{"compound": "near-interface Si dangling bond with two O and one Si back-bonds at SiO₂ on Si(110)", "system": "1.4 Å into the amorphous SiO2 from interface 1, total charge 0, reaction: Si• + NH3 → Si-NH2 + H", "method": "RPBE", "remark": "one path at one site in one model; the released atom ends up bonded, not free; an end point may not be fully relaxed; more than one step, with one saddle converged; not checked against measurements", "forward energy barrier [eV]": 0.19}
{"compound": "Si dangling bond bonded to two C atoms and one N atom near the interface between nitrided SiO₂ and 4H-SiC(112̄0)", "system": "0.6 Å into the 4H-SiC from interface 2, total charge 0, reaction: Si-H + H2O → Si-OH + H2", "method": "r2SCAN+rVV10", "remark": "one path at one site in one model; an end point may not be fully relaxed; not checked against measurements", "forward energy barrier [eV]": 0.50, "backward barrier [eV]": 2.50, "energy change of the reaction (products minus reactants) [eV]": -2.01}
{"compound": "oxygen vacancy near the interface between a HfO₂/SiO₂ stack and Si₀.₇₅Ge₀.₂₅(001) strained to the silicon lattice", "system": "0.3 Å into the Si0.75Ge0.25 from interface 1, the upper (001) face of Si0.75Ge0.25 against SiO2, total charge 0, reaction: Si-Si + HF → Si-F + H-Si", "method": "HISS", "remark": "one path at one site in one model; not checked against measurements", "forward energy barrier [eV]": 1.41, "backward barrier [eV]": 1.91, "energy change of the reaction (products minus reactants) [eV]": -0.50}
{"compound": "SiO₂ on Si₀.₇₅Ge₀.₂₅(110) strained to the silicon lattice", "system": "Si dangling bond (backed by three Si, a centre of the Pb family) near the interface, 0.9 Å into the Si0.75Ge0.25 from interface 1, total charge 0, reaction: Si• + H2 → Si-H + H", "method": "HSE06", "remark": "one path at one site in one model; the released atom ends up bonded, not free; the reactants have a lower arrangement; this method missed its lab check", "forward energy barrier [eV]": 0.89}
{"compound": "regular Si-N bond near the interface of Si2N2O on Si(001)", "system": "2.2 Å into the amorphous Si2N2O from interface 1, total charge 0, reaction: Si-N + H2 → Si-H + H-N", "method": "HISS", "remark": "one path at one site in one model; not checked against measurements", "forward energy barrier [eV]": 0.90, "backward barrier [eV]": 1.93, "energy change of the reaction (products minus reactants) [eV]": -1.03}
{"compound": "oxygen vacancy near the interface of silicon (001) with Si₄O₅N₂", "system": "1.9 Å into the amorphous Si4O5N2 from interface 1, total charge 0, reaction: Si-Si + H2 → Si-H + H-Si", "method": "RPBE", "remark": "one path at one site in one model; not checked against measurements", "forward energy barrier [eV]": 1.72, "backward barrier [eV]": 2.06, "energy change of the reaction (products minus reactants) [eV]": -0.34}
{"compound": "near-interface Si dangling bond with three Si neighbours in HfO₂/SiO₂/Si(001)", "system": "0.6 Å into the Si from interface 4, the lower (001) face of Si against SiO2, total charge 0, reaction: Si-H + H2O → Si-OH + H2", "method": "RPBE", "remark": "one path at one site in one model; an end point may not be fully relaxed; the path dips below its start; not checked against measurements", "forward energy barrier [eV]": 1.48}
{"compound": "O vacancy near the o-Hf₀.₅Zr₀.₅O₂(100)/a-SiO₂ interface", "system": "1.8 Å into the orthorhombic Hf0.5Zr0.5O2 from interface 1, total charge 0, reaction: the O vacancy + H2 → 2 H on its cations", "method": "r2SCAN", "remark": "one path at one site in one model; not checked against measurements", "forward energy barrier [eV]": 0.39, "backward barrier [eV]": 1.54, "energy change of the reaction (products minus reactants) [eV]": -1.15}
{"compound": "normal O site near the interface of an amorphous SiO₂ film on amorphous InGaZnO₄", "system": "1.5 Å into the amorphous SiO2 from interface 2, total charge +1, reaction: among the atoms of O-H, a step that breaks Ga-O, Zn-O, Zn-O and O-H and forms Ga-O and O-H", "method": "HSE06", "remark": "one path at one site in one model; a more direct path may be much lower; an end point may not be fully relaxed; more than one step, with one saddle converged; the path dips below its start; not checked against measurements", "forward energy barrier [eV]": 1.16}
{"compound": "twofold-coordinated N with a dangling bond (bonded to two Si) near the Si₃N₄/Si(001) interface", "system": "0.1 Å into the amorphous Si3N4 from interface 1, total charge 0, reaction: N-H → bare N + H in a nearby bond", "method": "RPBE", "remark": "one path at one site in one model; not checked against measurements", "forward energy barrier [eV]": 2.23, "backward barrier [eV]": 0.55, "energy change of the reaction (products minus reactants) [eV]": 1.68}
{"compound": "an As dangling bond (backed by one As, one Ga and one In) near the interface of Al2O3 on As-terminated In0.5Ga0.5As(001)", "system": "1.3 Å into the In0.5Ga0.5As from interface 1, the upper As-terminated (001) face of In0.5Ga0.5As against Al2O3, total charge 0, reaction: As-H + H2O → As-OH + H2", "method": "r2SCAN+rVV10", "remark": "one path at one site in one model; an end point may not be fully relaxed; more than one step, with one saddle converged; not checked against measurements", "forward energy barrier [eV]": 1.60}
{"compound": "O vacancy near the interface of monoclinic HfO₂(001) on amorphous SiO₂", "system": "6.0 Å into the amorphous SiO2 from interface 1, total charge +1, reaction: Si-H-Si → Si-Si + H on a nearby anion", "method": "HISS", "remark": "one path at one site in one model; not checked against measurements", "forward energy barrier [eV]": 2.25, "backward barrier [eV]": 1.55, "energy change of the reaction (products minus reactants) [eV]": 0.71}